Computed values

In experiments on ZnSnSb2 (I-42d), the band gap is 0.4 eV (chalcopyrite, 298 K).
Task: estimate the HSEsol result for chalcopyrite-type zinc tin antimonide.
Answer: theoretical lowest direct bandgap 0.508 eV

Q: What does rev-vdW-DF2 give for the (11-20) surface of rhombohedral As2 Ga4 In1 P3 (space group R3m, no. 160) (8.0 Å film) (remark: doubtful: it includes the strain energy of another functional's geometry)?
A: The specific surface energy is 0.7 J m⁻².

Task: estimate the DFT (r2SCAN) result for trigonal Se1 Te1 V1 (space group P-3m1, no. 164).
Answer: total magnetic moment per atom 0.3 μB per atom

Task: estimate the PBE+D3(BJ) result for triclinic Cl1 Re3 Se4 (space group P-1, no. 2).
Answer: theoretical lowest direct bandgap 1.132 eV

As measured, Sb2Te3 (R-3m) has a = 4.25, c = 30.4 Å (tetradymite type, hexagonal axes) and a density of 6.5 g/cm³ (300 K).
Task: estimate the PBE+D3(BJ) result for Sb2Te3 (space group R-3m).
Answer: lattice parameter a 4.274 Å, c-axis length 29.82 Å, density 6.614 g cm⁻³, avg. NN distance r_NN 3.035 Å and mean spacing of neighbouring layers 9.939 Å

Task: estimate the PBE+D3 result for the (111) surface of cubic dilithium oxide (space group Fm-3m, no. 225) (16.0 Å film).
Answer: CBM depth below vacuum 0.8 eV

Task: estimate the DFT-PBEsol result for trigonal Ge2 Pb1 Si1 (space group P3m1, no. 156) (remark: doubtful).
Answer: mean magnitude of the group velocity on the Fermi surface 4.729 10⁵ m/s

Q: What does DFT-PBEsol give for zinc-blende Sn0.5Ge0.5?
A: The density of states within about 0.4 eV of the Fermi energy is 0.074 states/eV per atom.

Task: estimate the DFT-PBEsol result for the (001) surface of orthorhombic TiNiSi (space group Pnma) (10.5 Å film) (remark: doubtful: it includes the strain energy of another functional's geometry).
Answer: specific surface energy 3.1 J m⁻²

Measurements on SiO2 (amorphous) find an electron affinity of 0.9 eV (298 K).
Task: estimate the PBEsol+D3 result for the (110) surface of orthorhombic tridymite (silicon(IV) oxide) (space group C2221, no. 20) (4.4 Å film).
Answer: CBM depth below vacuum 2.3 eV

As measured, AgBr (Fm-3m) has a static permittivity of 12.4 (bromirite).
Task: estimate the DFT-PBE result for rock-salt AgBr (space group Fm-3m).
Answer: static k value 17

Task: estimate the HSE03 result for the (010) surface of monoclinic ordered GeS0.5Te0.5 (space group Cm, no. 8) (8.1 Å film).
Answer: E_vac − E_VBM 5.2 eV

Q: What does DFT-PBEsol give for Pb3S2Se (space group P-3m1)?
A: The theoretical highest occupied to lowest unoccupied eigenvalue gap is 0.164 eV.

Task: estimate the DFT (r2SCAN) result for cubic erbium monophosphide (space group Fm-3m, no. 225) (remark: doubtful).
Answer: density of states within about 0.4 eV of the Fermi energy 1.903 states/eV per atom and electron spin polarization in an energy window around E_F -92.81 %

Q: What does PET-MAD-S 1.6 (machine-learned potential) give for TiV2H4 (space group I41/a)?
A: The enthalpy of formation is -0.3 eV/atom.

Measurements on CdSe (hexagonal, P63mc) find an electron affinity of 4.95 eV.
Task: estimate the DFT (r2SCAN) result for the (110) surface of zinc-blende CdSe (space group F-43m) (10.9 Å film).
Answer: CBM depth below vacuum 4.3 eV